Relaxed structures from a DFT study of Mn on Zn's site at the inversion domain boundary of the type IDB* on (10-10) in ZnO (P63mc)

They can include metastable forms and reference structures, such as a clean host or a free molecule. Learned potentials proposed many of the starting structures, and made any amorphous part.

A guest at one site (MnO144Zn143, net moment 5 μB), relaxed in r2SCAN:
288
Lattice="9.7068 0 0 0 10.4233 0 0 0 33.7427" pbc="T T T"
O 0 3.208 0.869
O 3.242 3.212 0.856
O 6.464 3.212 0.856
Zn -0.001 5.187 0.871
Zn 3.237 5.189 0.869
Zn 6.469 5.189 0.87
O -0.001 8.426 0.869
O 3.237 8.424 0.869
O 6.469 8.425 0.869
Zn -0.001 10.404 0.874
Zn 3.237 10.403 0.871
Zn 6.469 10.403 0.871
O 1.619 0.604 1.809
O 4.853 0.607 1.807
O 8.087 0.604 1.809
Zn 1.627 2.583 1.789
Zn 4.853 2.586 1.801
Zn 8.078 2.583 1.789
O 1.618 5.819 1.798
O 4.853 5.817 1.807
O 8.088 5.819 1.798
Zn 1.618 7.795 1.797
Zn 4.853 7.795 1.805
Zn 8.088 7.795 1.797
O 1.663 3.232 3.643
O 8.043 3.232 3.643
O 4.853 3.212 3.669
Zn 1.627 5.207 3.671
Zn 4.853 5.189 3.676
Zn 8.079 5.207 3.671
O 1.62 8.406 3.672
O 4.853 8.426 3.673
O 8.085 8.406 3.671
Zn 1.624 10.383 3.673
Zn 4.853 10.404 3.677
Zn 8.081 10.383 3.674
O -0.001 0.545 4.613
O 3.233 0.603 4.61
O 6.472 0.603 4.61
Mn 0 2.581 4.607
Zn 3.244 2.579 4.602
Zn 6.461 2.579 4.602
O -0.001 5.806 4.611
O 3.241 5.82 4.614
O 6.465 5.82 4.614
Zn -0.001 7.789 4.603
Zn 3.24 7.793 4.605
Zn 6.466 7.793 4.605
O -0.001 3.238 6.537
O 3.234 3.215 6.474
O 6.471 3.214 6.474
Zn -0.001 5.214 6.503
Zn 3.236 5.197 6.489
Zn 6.469 5.197 6.489
O -0.001 8.413 6.479
O 3.237 8.432 6.475
O 6.469 8.432 6.475
Zn -0.001 10.392 6.502
Zn 3.234 10.413 6.491
Zn 6.471 10.413 6.491
O 1.616 0.589 7.406
O 4.853 0.591 7.402
O 8.089 0.589 7.406
Zn 1.625 2.621 7.407
Zn 4.853 2.62 7.39
Zn 8.08 2.621 7.408
O 1.625 5.804 7.406
O 4.853 5.799 7.403
O 8.081 5.804 7.406
Zn 1.623 7.83 7.391
Zn 4.853 7.829 7.388
Zn 8.083 7.83 7.391
Zn 1.618 0.625 9.376
Zn 4.853 0.629 9.371
Zn 8.088 0.624 9.376
O 1.622 2.652 9.373
O 4.853 2.659 9.357
O 8.084 2.652 9.373
Zn 1.619 5.841 9.374
Zn 4.853 5.84 9.371
Zn 8.087 5.841 9.374
O 1.618 7.87 9.359
O 4.853 7.869 9.356
O 8.087 7.871 9.359
O -0.001 0.027 10.286
O 3.237 0.029 10.286
O 6.468 0.029 10.286
Zn -0.001 3.26 10.271
Zn 3.239 3.261 10.276
Zn 6.467 3.261 10.276
O -0.001 5.241 10.283
O 3.236 5.242 10.286
O 6.47 5.242 10.286
Zn 0 8.47 10.27
Zn 3.237 8.472 10.27
Zn 6.469 8.472 10.27
O 0 7.852 12.148
O 3.236 7.853 12.148
O 6.47 7.853 12.148
Zn 0 0.667 12.156
Zn 3.236 0.666 12.156
Zn 6.47 0.666 12.156
O -0.001 2.642 12.15
O 3.237 2.641 12.152
O 6.469 2.641 12.152
Zn 0 5.877 12.155
Zn 3.236 5.879 12.157
Zn 6.47 5.879 12.157
O 1.617 0.035 13.081
O 4.853 0.035 13.083
O 8.088 0.035 13.081
Zn 1.617 3.268 13.079
Zn 4.853 3.269 13.083
Zn 8.088 3.268 13.079
O 1.617 5.247 13.081
O 4.853 5.247 13.083
O 8.089 5.247 13.081
Zn 1.617 8.48 13.078
Zn 4.853 8.48 13.079
Zn 8.089 8.48 13.078
Zn 1.617 0.664 14.95
Zn 8.089 0.664 14.95
O 1.617 2.641 14.949
O 8.089 2.641 14.949
Zn 1.617 5.875 14.95
Zn 8.089 5.875 14.95
O 1.617 7.853 14.947
O 4.853 7.853 14.948
O 8.089 7.853 14.947
Zn 4.853 0.664 14.951
O 4.853 2.641 14.951
Zn 4.853 5.876 14.951
O 0 0.036 15.881
O 3.235 0.036 15.882
O 6.471 0.036 15.882
Zn 0 3.269 15.88
Zn 3.235 3.269 15.881
Zn 6.471 3.269 15.881
O 0 5.247 15.881
O 3.235 5.247 15.882
O 6.471 5.247 15.882
Zn 0 8.481 15.879
Zn 3.235 8.481 15.88
Zn 6.471 8.481 15.88
Zn 0 0.663 17.749
Zn 3.235 0.663 17.75
Zn 6.471 0.663 17.75
O 0 2.642 17.748
O 3.235 2.642 17.749
O 6.471 2.642 17.749
Zn 0 5.875 17.749
Zn 3.235 5.875 17.75
Zn 6.471 5.875 17.75
O 0 7.853 17.748
O 3.235 7.853 17.748
O 6.471 7.853 17.748
O 1.617 0.036 18.682
O 4.853 0.036 18.682
O 8.089 0.036 18.682
Zn 1.617 3.27 18.68
Zn 4.853 3.27 18.68
Zn 8.089 3.27 18.68
O 1.617 5.248 18.682
O 4.853 5.248 18.682
O 8.089 5.248 18.682
Zn 1.617 8.482 18.679
Zn 4.853 8.482 18.679
Zn 8.089 8.482 18.679
O 1.617 2.642 20.548
O 4.853 2.642 20.548
O 8.089 2.642 20.548
O 1.617 7.854 20.548
O 4.853 7.854 20.548
O 8.089 7.854 20.548
Zn 1.617 0.663 20.551
Zn 4.853 0.663 20.551
Zn 8.089 0.663 20.551
Zn 1.617 5.875 20.551
Zn 4.853 5.875 20.551
Zn 8.089 5.875 20.551
O 0 0.037 21.481
O 3.235 0.037 21.481
O 6.471 0.037 21.481
Zn 0 3.274 21.473
Zn 3.235 3.274 21.473
Zn 6.471 3.274 21.473
O 0 5.249 21.481
O 3.235 5.249 21.481
O 6.471 5.249 21.481
Zn 0 8.486 21.473
Zn 3.235 8.486 21.473
Zn 6.471 8.486 21.473
O 0 2.636 23.343
O 3.235 2.636 23.343
O 6.471 2.636 23.343
O 0 7.848 23.343
O 3.235 7.848 23.343
O 6.471 7.848 23.343
Zn 0 0.656 23.359
Zn 3.235 0.656 23.359
Zn 6.471 0.656 23.359
Zn 0 5.868 23.359
Zn 3.235 5.868 23.359
Zn 6.471 5.868 23.359
O 1.617 0.053 24.27
O 4.853 0.053 24.27
O 8.089 0.053 24.27
Zn 1.617 3.236 24.254
Zn 4.853 3.236 24.254
Zn 8.089 3.236 24.254
O 1.617 5.265 24.269
O 4.853 5.265 24.269
O 8.089 5.265 24.269
Zn 1.617 8.447 24.255
Zn 4.853 8.447 24.255
Zn 8.089 8.447 24.255
Zn 1.617 0.012 26.238
Zn 4.853 0.012 26.238
Zn 8.089 0.012 26.238
O 1.617 3.195 26.221
O 4.853 3.195 26.222
O 8.089 3.195 26.221
Zn 1.617 5.224 26.237
Zn 4.853 5.224 26.237
Zn 8.089 5.224 26.237
O 1.617 8.406 26.223
O 4.853 8.406 26.223
O 8.089 8.406 26.223
O 0 0.611 27.15
O 3.235 0.611 27.149
O 6.471 0.611 27.149
Zn 0 2.591 27.132
Zn 3.235 2.591 27.131
Zn 6.471 2.591 27.131
O 0 5.823 27.149
O 3.235 5.823 27.148
O 6.471 5.823 27.148
Zn 0 7.803 27.134
Zn 3.235 7.803 27.133
Zn 6.471 7.803 27.133
O 0 3.21 29.009
O 3.234 3.21 29.008
O 6.472 3.21 29.008
Zn 0 5.185 29.019
Zn 3.235 5.185 29.018
Zn 6.471 5.185 29.018
O 0 8.422 29.012
O 3.235 8.422 29.011
O 6.471 8.422 29.011
Zn 0 10.396 29.02
Zn 3.234 10.396 29.019
Zn 6.471 10.396 29.019
O 1.617 0.605 29.946
O 4.853 0.605 29.944
O 8.089 0.605 29.946
Zn 1.617 2.584 29.939
Zn 4.853 2.583 29.934
Zn 8.089 2.584 29.939
O 1.617 5.817 29.945
O 4.853 5.817 29.943
O 8.089 5.817 29.945
Zn 1.617 7.795 29.942
Zn 4.853 7.796 29.941
Zn 8.089 7.795 29.942
O 1.617 3.211 31.809
O 4.853 3.212 31.802
O 8.089 3.211 31.809
Zn 1.618 5.189 31.814
Zn 4.853 5.189 31.811
Zn 8.088 5.189 31.814
O 1.617 8.422 31.812
O 4.853 8.422 31.81
O 8.089 8.422 31.812
Zn 1.617 10.4 31.814
Zn 4.853 10.4 31.812
Zn 8.089 10.4 31.814
O -0.001 0.605 32.748
O 3.235 0.604 32.745
O 6.47 0.604 32.745
Zn 0 2.584 32.741
Zn 3.238 2.583 32.734
Zn 6.468 2.583 32.734
O -0.001 5.816 32.745
O 3.236 5.818 32.744
O 6.47 5.818 32.744
Zn 0 7.795 32.745
Zn 3.236 7.796 32.744
Zn 6.47 7.796 32.744

A guest at one site (MnO144Zn143, net moment 5 μB), relaxed in r2SCAN:
288
Lattice="9.7068 0 0 0 10.4233 0 0 0 33.7427" pbc="T T T"
O 3.243 3.211 0.866
O 6.471 3.207 0.87
O 9.7 3.211 0.866
Zn 3.242 5.187 0.87
Zn 6.471 5.186 0.873
Zn 9.701 5.187 0.87
O 0.002 8.419 0.87
O 3.234 8.419 0.87
O 6.471 8.421 0.872
Zn 3.243 10.399 0.855
Zn 6.471 10.4 0.871
Zn 9.7 10.399 0.855
O 1.618 0.623 1.748
O 4.853 0.599 1.807
O 8.09 0.599 1.807
Zn 1.618 2.596 1.792
Zn 4.855 2.578 1.805
Zn 8.088 2.578 1.805
O 1.618 5.797 1.803
O 4.855 5.817 1.807
O 8.088 5.817 1.807
Zn 1.618 7.774 1.795
Zn 4.853 7.795 1.805
Zn 8.09 7.795 1.805
O 1.618 3.198 3.674
O 4.859 3.211 3.67
O 8.084 3.211 3.67
Zn 1.618 5.184 3.678
Zn 4.859 5.188 3.676
Zn 8.084 5.188 3.676
O 1.618 8.36 3.674
O 4.852 8.418 3.675
O 8.091 8.418 3.675
Mn 1.618 10.401 3.677
Zn 4.863 10.398 3.68
Zn 8.08 10.398 3.68
O 3.282 0.623 4.643
O 6.471 0.602 4.616
O 9.661 0.624 4.643
Zn 3.246 2.594 4.61
Zn 6.471 2.576 4.604
Zn 9.697 2.594 4.61
O 3.239 5.796 4.614
O 6.471 5.816 4.613
O 9.704 5.796 4.614
Zn 3.243 7.769 4.608
Zn 6.471 7.791 4.604
Zn 9.699 7.769 4.608
O -0.001 3.217 6.484
O 3.237 3.217 6.484
O 6.471 3.215 6.475
Zn 0 5.196 6.498
Zn 3.237 5.196 6.498
Zn 6.471 5.196 6.491
O 3.238 8.426 6.472
O 6.471 8.428 6.473
O 9.705 8.426 6.472
Zn 3.246 10.408 6.507
Zn 6.471 10.41 6.494
Zn 9.697 10.408 6.507
O 1.618 0.583 7.406
O 4.861 0.586 7.419
O 8.082 0.586 7.419
Zn 1.618 2.613 7.39
Zn 4.856 2.614 7.392
Zn 8.087 2.614 7.392
O 1.618 5.804 7.404
O 4.856 5.801 7.404
O 8.087 5.801 7.404
Zn 1.618 7.832 7.386
Zn 4.856 7.83 7.389
Zn 8.087 7.83 7.389
Zn 1.618 0.63 9.376
Zn 4.856 0.633 9.384
Zn 8.087 0.633 9.384
O 1.618 2.658 9.359
O 4.854 2.662 9.361
O 8.089 2.662 9.361
Zn 1.618 5.846 9.372
Zn 4.854 5.842 9.373
Zn 8.089 5.843 9.373
O 1.618 7.875 9.355
O 4.854 7.872 9.357
O 8.089 7.872 9.357
O 0.001 0.032 10.289
O 3.235 0.032 10.289
O 6.471 0.031 10.295
Zn 0.001 3.264 10.269
Zn 3.235 3.264 10.269
Zn 6.471 3.265 10.272
O 0.001 5.245 10.284
O 3.235 5.245 10.284
O 6.471 5.245 10.286
Zn 0 8.475 10.268
Zn 3.236 8.475 10.268
Zn 6.471 8.474 10.269
O 0 2.646 12.147
O 3.236 2.646 12.147
O 6.471 2.646 12.15
O 0 7.857 12.146
O 3.236 7.857 12.146
O 6.471 7.856 12.148
Zn 0.001 0.671 12.158
Zn 3.235 0.671 12.158
Zn 6.471 0.671 12.163
Zn 0 5.882 12.155
Zn 3.236 5.882 12.155
Zn 6.471 5.882 12.156
O 1.618 0.038 13.083
O 4.852 0.038 13.084
O 8.091 0.038 13.084
Zn 1.618 3.272 13.078
Zn 4.853 3.272 13.078
Zn 8.09 3.272 13.078
O 1.618 5.25 13.081
O 4.853 5.25 13.081
O 8.09 5.25 13.081
Zn 1.618 8.483 13.077
Zn 4.853 8.483 13.077
Zn 8.09 8.483 13.077
O 1.618 2.645 14.947
O 4.853 2.645 14.948
O 8.089 2.645 14.948
Zn 1.618 5.879 14.949
Zn 4.853 5.879 14.95
Zn 8.089 5.879 14.95
O 1.618 7.856 14.946
O 4.853 7.856 14.947
O 8.089 7.856 14.947
Zn 1.618 0.667 14.951
Zn 4.853 0.667 14.952
Zn 8.09 0.667 14.952
O 0.001 0.038 15.883
O 3.235 0.038 15.883
O 6.471 0.038 15.882
Zn 0 3.272 15.88
Zn 3.236 3.272 15.88
Zn 6.471 3.272 15.88
O 0 5.25 15.881
O 3.236 5.25 15.881
O 6.471 5.25 15.881
Zn 0 8.483 15.879
Zn 3.236 8.483 15.879
Zn 6.471 8.483 15.879
Zn 6.471 0.666 17.75
O 0 2.644 17.748
O 3.236 2.644 17.748
O 6.471 2.644 17.747
Zn 0 5.878 17.749
Zn 3.236 5.878 17.749
Zn 6.471 5.878 17.749
O 0 7.856 17.747
O 3.236 7.856 17.747
O 6.471 7.856 17.747
Zn 0 0.666 17.75
Zn 3.236 0.666 17.75
O 1.618 0.038 18.682
O 4.854 0.038 18.682
O 8.089 0.038 18.682
Zn 1.618 3.272 18.679
Zn 4.854 3.272 18.679
Zn 8.089 3.272 18.679
O 1.618 5.25 18.681
O 4.854 5.25 18.681
O 8.089 5.25 18.681
Zn 1.618 8.484 18.679
Zn 4.854 8.484 18.679
Zn 8.089 8.484 18.679
O 1.618 2.644 20.547
O 4.854 2.643 20.547
O 8.089 2.644 20.547
O 1.618 7.855 20.547
O 4.854 7.855 20.547
O 8.089 7.855 20.547
Zn 1.618 0.665 20.551
Zn 4.854 0.665 20.551
Zn 8.089 0.665 20.551
Zn 1.618 5.876 20.551
Zn 4.854 5.876 20.551
Zn 8.089 5.876 20.551
O 0 0.038 21.481
O 3.236 0.038 21.481
O 6.471 0.038 21.481
Zn 0 3.275 21.473
Zn 3.236 3.275 21.473
Zn 6.471 3.275 21.473
O 0 5.25 21.481
O 3.236 5.25 21.481
O 6.471 5.25 21.481
Zn 0 8.487 21.472
Zn 3.236 8.487 21.472
Zn 6.471 8.487 21.472
O 0 2.637 23.343
O 3.236 2.637 23.343
O 6.471 2.637 23.343
O 0 7.849 23.342
O 3.236 7.848 23.342
O 6.471 7.848 23.342
Zn 0 0.657 23.358
Zn 3.236 0.657 23.358
Zn 6.471 0.657 23.358
Zn 0 5.868 23.359
Zn 3.236 5.868 23.359
Zn 6.471 5.868 23.359
O 1.618 0.053 24.269
O 4.853 0.053 24.268
O 8.089 0.053 24.268
Zn 1.618 3.236 24.254
Zn 4.853 3.236 24.254
Zn 8.089 3.236 24.254
O 1.618 5.265 24.27
O 4.854 5.265 24.269
O 8.089 5.265 24.269
Zn 1.618 8.447 24.254
Zn 4.854 8.447 24.254
Zn 8.089 8.447 24.254
Zn 1.618 0.012 26.237
Zn 4.853 0.012 26.235
Zn 8.09 0.012 26.235
O 1.618 3.195 26.222
O 4.853 3.195 26.222
O 8.09 3.195 26.222
Zn 1.618 5.224 26.238
Zn 4.853 5.224 26.237
Zn 8.09 5.224 26.237
O 1.618 8.406 26.222
O 4.853 8.406 26.222
O 8.09 8.406 26.222
O 0 0.611 27.148
O 3.236 0.611 27.148
O 6.471 0.611 27.145
Zn 0 2.591 27.133
Zn 3.236 2.591 27.133
Zn 6.471 2.592 27.131
O 0 5.822 27.15
O 3.236 5.822 27.15
O 6.471 5.822 27.148
Zn 0 7.803 27.133
Zn 3.236 7.803 27.133
Zn 6.471 7.803 27.131
O 0 3.21 29.011
O 3.236 3.21 29.011
O 6.471 3.21 29.009
Zn 0 5.184 29.02
Zn 3.236 5.184 29.02
Zn 6.471 5.184 29.018
O 0 8.421 29.011
O 3.236 8.421 29.011
O 6.471 8.421 29.01
Zn 0 10.396 29.017
Zn 3.236 10.396 29.017
Zn 6.471 10.395 29.013
O 1.618 0.605 29.941
O 4.855 0.605 29.939
O 8.087 0.605 29.939
Zn 1.618 2.583 29.942
Zn 4.854 2.583 29.94
Zn 8.089 2.583 29.94
O 1.618 5.816 29.946
O 4.854 5.816 29.945
O 8.089 5.816 29.945
Zn 1.618 7.795 29.941
Zn 4.854 7.794 29.94
Zn 8.089 7.794 29.94
O 1.618 3.209 31.812
O 4.855 3.21 31.809
O 8.088 3.21 31.809
Zn 1.618 5.187 31.815
Zn 4.854 5.187 31.813
Zn 8.088 5.187 31.813
O 1.618 8.422 31.811
O 4.855 8.42 31.811
O 8.087 8.42 31.811
Zn 1.618 10.4 31.81
Zn 4.859 10.398 31.806
Zn 8.084 10.398 31.806
O 3.241 0.604 32.732
O 6.471 0.603 32.746
O 9.701 0.604 32.732
Zn 3.237 2.581 32.742
Zn 6.471 2.582 32.744
Zn 9.705 2.581 32.742
O -0.001 5.816 32.745
O 3.237 5.816 32.745
O 6.471 5.814 32.748
Zn -0.001 7.794 32.742
Zn 3.236 7.794 32.742
Zn 6.471 7.792 32.746

A guest at one site (MnO144Zn143, net moment 5 μB), relaxed in r2SCAN:
288
Lattice="9.7068 0 0 0 10.4233 0 0 0 33.7427" pbc="T T T"
O 0.001 3.199 0.872
O 3.242 3.212 0.869
O 6.466 3.212 0.869
Zn 0.001 5.185 0.875
Zn 3.241 5.188 0.872
Zn 6.467 5.188 0.872
O 0.001 8.36 0.872
O 3.235 8.419 0.874
O 6.473 8.419 0.874
Mn 0.002 10.4 0.872
Zn 3.246 10.398 0.876
Zn 6.463 10.398 0.876
O 1.665 0.625 1.841
O 4.854 0.603 1.815
O 8.044 0.624 1.84
Zn 1.628 2.598 1.814
Zn 4.854 2.58 1.808
Zn 8.08 2.597 1.814
O 1.622 5.798 1.813
O 4.854 5.818 1.811
O 8.086 5.798 1.813
Zn 1.626 7.774 1.812
Zn 4.854 7.795 1.809
Zn 8.082 7.774 1.812
O 1.619 3.212 3.686
O 4.854 3.21 3.677
O 8.089 3.212 3.686
Zn 1.619 5.189 3.688
Zn 4.854 5.189 3.681
Zn 8.089 5.189 3.688
O 1.62 8.42 3.675
O 4.854 8.423 3.677
O 8.088 8.42 3.675
Zn 1.628 10.401 3.697
Zn 4.854 10.403 3.684
Zn 8.079 10.401 3.696
O 0 0.6 4.615
O 3.243 0.604 4.628
O 6.465 0.604 4.627
Zn 0 2.576 4.607
Zn 3.238 2.578 4.608
Zn 6.47 2.578 4.608
O 0 5.818 4.614
O 3.238 5.817 4.614
O 6.47 5.817 4.614
Zn 0 7.793 4.603
Zn 3.238 7.791 4.606
Zn 6.47 7.791 4.606
O 0 3.216 6.477
O 3.237 3.217 6.478
O 6.47 3.217 6.478
Zn 0 5.196 6.492
Zn 3.237 5.197 6.493
Zn 6.471 5.197 6.493
O 0 8.428 6.474
O 3.236 8.427 6.476
O 6.471 8.427 6.476
Zn 0 10.409 6.495
Zn 3.238 10.408 6.502
Zn 6.469 10.408 6.502
O 1.617 0.589 7.406
O 4.854 0.589 7.413
O 8.09 0.589 7.406
Zn 1.619 2.618 7.389
Zn 4.854 2.618 7.392
Zn 8.089 2.618 7.389
O 1.618 5.8 7.403
O 4.854 5.8 7.404
O 8.09 5.8 7.403
Zn 1.617 7.829 7.387
Zn 4.854 7.828 7.389
Zn 8.09 7.829 7.387
Zn 1.618 0.631 9.374
Zn 4.854 0.632 9.38
Zn 8.09 0.631 9.374
O 1.618 2.66 9.357
O 4.854 2.661 9.36
O 8.089 2.66 9.357
Zn 1.618 5.842 9.371
Zn 4.854 5.841 9.373
Zn 8.089 5.842 9.371
O 1.618 7.871 9.355
O 4.854 7.871 9.357
O 8.089 7.871 9.355
O 0 0.031 10.285
O 3.235 0.031 10.286
O 6.473 0.031 10.286
Zn 0 3.263 10.268
Zn 3.235 3.263 10.269
Zn 6.472 3.263 10.269
O 0 5.243 10.283
O 3.235 5.244 10.284
O 6.472 5.244 10.284
Zn 0 8.474 10.267
Zn 3.235 8.474 10.267
Zn 6.472 8.474 10.267
O 0 2.644 12.146
O 3.236 2.644 12.146
O 6.472 2.644 12.146
O 0 7.855 12.145
O 3.236 7.855 12.145
O 6.472 7.855 12.145
Zn 0 0.669 12.155
Zn 3.235 0.669 12.156
Zn 6.472 0.669 12.156
Zn 0 5.881 12.153
Zn 3.236 5.881 12.154
Zn 6.472 5.881 12.154
O 1.618 0.037 13.081
O 4.854 0.037 13.08
O 8.09 0.037 13.081
Zn 1.618 3.27 13.076
Zn 4.854 3.27 13.076
Zn 8.09 3.27 13.076
O 1.618 5.249 13.079
O 4.854 5.249 13.079
O 8.089 5.249 13.079
Zn 1.618 8.482 13.076
Zn 4.854 8.482 13.075
Zn 8.089 8.482 13.076
Zn 1.618 0.666 14.949
Zn 4.854 0.666 14.948
Zn 8.089 0.666 14.949
O 1.618 2.643 14.946
O 4.854 2.643 14.945
O 8.089 2.643 14.946
Zn 1.618 5.877 14.948
Zn 4.854 5.877 14.948
Zn 8.089 5.877 14.948
O 1.618 7.855 14.945
O 4.854 7.855 14.945
O 8.089 7.855 14.945
O 0 0.037 15.88
O 3.236 0.037 15.879
O 6.471 0.037 15.879
Zn 0 3.271 15.878
Zn 3.236 3.271 15.878
Zn 6.471 3.271 15.878
O 0 5.249 15.879
O 3.236 5.249 15.879
O 6.471 5.249 15.879
Zn 0 8.482 15.877
Zn 3.236 8.482 15.877
Zn 6.471 8.482 15.877
Zn 0 0.665 17.747
Zn 3.236 0.665 17.747
Zn 6.471 0.665 17.747
O 0 2.643 17.746
O 3.236 2.643 17.745
O 6.471 2.643 17.746
Zn 0 5.876 17.747
Zn 3.236 5.876 17.747
Zn 6.471 5.876 17.747
O 0 7.854 17.745
O 3.236 7.855 17.745
O 6.471 7.855 17.745
O 1.618 0.037 18.679
O 4.854 0.037 18.679
O 8.089 0.037 18.679
Zn 1.618 3.271 18.677
Zn 4.854 3.271 18.677
Zn 8.089 3.271 18.677
O 1.618 5.249 18.679
O 4.854 5.249 18.679
O 8.089 5.249 18.679
Zn 1.618 8.483 18.677
Zn 4.854 8.483 18.677
Zn 8.089 8.483 18.677
Zn 1.618 0.664 20.548
Zn 4.854 0.664 20.548
Zn 8.089 0.664 20.548
O 1.618 2.642 20.545
O 4.854 2.642 20.545
O 8.089 2.642 20.545
Zn 1.618 5.875 20.549
Zn 4.854 5.875 20.549
Zn 8.089 5.875 20.549
O 1.618 7.854 20.545
O 4.854 7.854 20.545
O 8.089 7.854 20.545
O 0 0.037 21.478
O 3.236 0.037 21.478
O 6.472 0.037 21.478
Zn 0 3.274 21.471
Zn 3.236 3.274 21.471
Zn 6.472 3.274 21.471
O 0 5.249 21.479
O 3.236 5.249 21.479
O 6.471 5.249 21.479
Zn 0 8.486 21.471
Zn 3.236 8.486 21.47
Zn 6.472 8.486 21.47
O 0 2.636 23.341
O 3.235 2.637 23.341
O 6.472 2.637 23.341
O 0 7.848 23.341
O 3.235 7.848 23.34
O 6.472 7.848 23.34
Zn 0 0.656 23.356
Zn 3.235 0.656 23.355
Zn 6.472 0.656 23.355
Zn 0 5.867 23.357
Zn 3.235 5.867 23.357
Zn 6.472 5.867 23.357
O 1.618 0.052 24.266
O 4.854 0.051 24.263
O 8.089 0.052 24.266
Zn 1.618 3.236 24.253
Zn 4.854 3.236 24.251
Zn 8.089 3.236 24.253
O 1.618 5.265 24.268
O 4.854 5.265 24.267
O 8.089 5.265 24.268
Zn 1.618 8.447 24.252
Zn 4.854 8.446 24.251
Zn 8.089 8.447 24.252
Zn 1.618 0.013 26.234
Zn 4.854 0.012 26.229
Zn 8.089 0.013 26.234
O 1.618 3.195 26.221
O 4.854 3.196 26.219
O 8.089 3.195 26.221
Zn 1.618 5.224 26.236
Zn 4.854 5.224 26.235
Zn 8.089 5.224 26.236
O 1.618 8.407 26.221
O 4.854 8.406 26.219
O 8.089 8.407 26.221
O 0 0.612 27.144
O 3.238 0.612 27.142
O 6.47 0.612 27.142
Zn 0 2.592 27.132
Zn 3.236 2.592 27.13
Zn 6.471 2.592 27.13
O 0 5.823 27.149
O 3.236 5.823 27.148
O 6.471 5.823 27.148
Zn 0 7.804 27.131
Zn 3.236 7.803 27.13
Zn 6.471 7.803 27.13
O 0 3.21 29.011
O 3.237 3.211 29.008
O 6.47 3.211 29.008
Zn 0 5.185 29.019
Zn 3.237 5.185 29.017
Zn 6.471 5.185 29.017
O 0 8.422 29.01
O 3.238 8.42 29.009
O 6.47 8.42 29.009
Zn 0 10.398 29.014
Zn 3.241 10.395 29.01
Zn 6.466 10.395 29.01
O 1.624 0.605 29.93
O 4.854 0.605 29.944
O 8.084 0.605 29.93
Zn 1.62 2.583 29.938
Zn 4.854 2.584 29.94
Zn 8.088 2.583 29.938
O 1.619 5.817 29.943
O 4.854 5.815 29.946
O 8.088 5.817 29.944
Zn 1.619 7.796 29.938
Zn 4.854 7.794 29.943
Zn 8.088 7.796 29.938
O 1.625 3.211 31.807
O 4.854 3.208 31.811
O 8.082 3.211 31.807
Zn 1.624 5.187 31.811
Zn 4.854 5.186 31.815
Zn 8.084 5.187 31.811
O 1.617 8.42 31.811
O 4.854 8.422 31.812
O 8.091 8.42 31.811
Zn 1.625 10.399 31.796
Zn 4.854 10.4 31.812
Zn 8.082 10.399 31.796
O 0 0.624 32.688
O 3.235 0.6 32.748
O 6.473 0.6 32.748
Zn 0 2.598 32.734
Zn 3.237 2.58 32.746
Zn 6.471 2.58 32.746
O 0 5.799 32.744
O 3.238 5.818 32.748
O 6.47 5.818 32.748
Zn 0 7.775 32.736
Zn 3.236 7.796 32.746
Zn 6.472 7.796 32.746
